DFT results

1. PtCu2, (001)-oriented film, around 11 angstroms thick, outermost copper swapped out for nickel: r²SCAN density of electronic states g(E) within roughly 0.2 eV on either side of the Fermi level 0.694 states/eV per atom, spin polarisation near the Fermi level -47.55 %, maximum spin magnetic moment on a single atom 1.073 μ_B
2. (11-20)-oriented Hf4C2AsSe surface [P-6m2], film 6.8 angstroms in thickness: HSE06 density of electronic states g(E) within roughly 0.2 eV on either side of the Fermi level 0.296 states/eV per atom
3. Ca2Pd2Bi [C2/c], (100) surface, 19.4 Å film: vdW-DF3-opt1 density of electronic states g(E) within roughly 0.2 eV on either side of the Fermi level 0.348 states/eV per atom
4. (110)-oriented Ge3Se4 surface [C2/m], film 14.3 angstroms in thickness: PBEsol density of electronic states g(E) within roughly 0.2 eV on either side of the Fermi level 0.261 states/eV per atom
5. (110)-oriented TaWMo2 surface [P4/mmm], film 9.0 angstroms in thickness: PBEsol density of electronic states g(E) within roughly 0.2 eV on either side of the Fermi level 0.769 states/eV per atom
6. SrPtAl2 [R-3m]: LDA density of electronic states g(E) within roughly 0.2 eV on either side of the Fermi level 0.699 states/eV per atom, avg. Fermi velocity vF 4.196 10⁵ m/s
7. (100)-oriented Pd2InSb surface [P2_1/c], film 7.9 angstroms in thickness: vdW-DF3-opt1 (remark: doubtful) density of electronic states g(E) within roughly 0.2 eV on either side of the Fermi level 0.456 states/eV per atom
8. BaPd2P4 [I4/mmm]: r2SCAN-L density of electronic states g(E) within roughly 0.2 eV on either side of the Fermi level 0.268 states/eV per atom
9. (10-10)-oriented MgCu2In surface [P6_3/mmc], film 11.3 angstroms in thickness: r2SCAN+D3(BJ)-ATM (remark: doubtful) density of electronic states g(E) within roughly 0.2 eV on either side of the Fermi level 0.367 states/eV per atom
10. (010)-oriented La6PSb5 surface [C2/m], film 20.3 angstroms in thickness: HSEsol density of electronic states g(E) within roughly 0.2 eV on either side of the Fermi level 0.161 states/eV per atom
11. indium(I) selenide (In2Se) [Cmcm], (001) surface, film 12.0 angstroms in thickness: LDA density of electronic states g(E) within roughly 0.2 eV on either side of the Fermi level 0.225 states/eV per atom
12. (10-10)-oriented CoCuSn6 surface [R-3], film 7.0 angstroms in thickness: BEEF-vdW density of electronic states g(E) within roughly 0.2 eV on either side of the Fermi level 0.507 states/eV per atom
13. (100)-oriented Sr8Ag surface [I4/mmm], film 20.5 angstroms in thickness: HSE06 density of electronic states g(E) within roughly 0.2 eV on either side of the Fermi level 1.032 states/eV per atom
14. (100)-oriented Pd5Au4Ag2 surface [P-1], film 9.5 angstroms in thickness: LDA density of electronic states g(E) within roughly 0.2 eV on either side of the Fermi level 0.583 states/eV per atom
15. (110)-oriented BaSrIn surface [F-43m], film 11.5 angstroms in thickness: PBEsol density of electronic states g(E) within roughly 0.2 eV on either side of the Fermi level 1.417 states/eV per atom
16. CaAu2Si2 [I4/mmm]: r2SCAN+SOC density of electronic states g(E) within roughly 0.2 eV on either side of the Fermi level 0.261 states/eV per atom
17. (010)-oriented CsRbO2Cl surface [Cm], film 9.7 angstroms in thickness: LDA density of electronic states g(E) within roughly 0.2 eV on either side of the Fermi level 1.308 states/eV per atom
18. TiVAl2 [I4/mmm], (100) surface, 9.6 Å film: PBEsol density of electronic states g(E) within roughly 0.2 eV on either side of the Fermi level 0.769 states/eV per atom
19. Ag2Te3 [Immm]: r²SCAN density of electronic states g(E) within roughly 0.2 eV on either side of the Fermi level 0.259 states/eV per atom
20. Mg5In4Al [P4/mmm]: optB88-vdW density of electronic states g(E) within roughly 0.2 eV on either side of the Fermi level 0.379 states/eV per atom
21. (0001)-oriented Mg2PdAl surface [P6_3/mmc], film 17.2 angstroms in thickness: rev-vdW-DF2 density of electronic states g(E) within roughly 0.2 eV on either side of the Fermi level 0.321 states/eV per atom
22. TaNbCrFe [P4mm]: PBEsol density of electronic states g(E) within roughly 0.2 eV on either side of the Fermi level 0.695 states/eV per atom, avg. Fermi velocity vF 2.721 10⁵ m/s, spin polarisation near the Fermi level 16.06 %, isotropic shear modulus μ (Hill approximation) 77.66 GPa, VRH-averaged elastic modulus E 209.8 GPa, elastic modulus C11 399.3 GPa
23. (10-10)-oriented Sr3InO surface [P6_3/mmc], film 12.6 angstroms in thickness: WC density of electronic states g(E) within roughly 0.2 eV on either side of the Fermi level 0.770 states/eV per atom
24. (100)-oriented AuSnBi2 surface [Pmmn], film 7.8 angstroms in thickness: HSE06 (remark: doubtful) density of electronic states g(E) within roughly 0.2 eV on either side of the Fermi level 0.436 states/eV per atom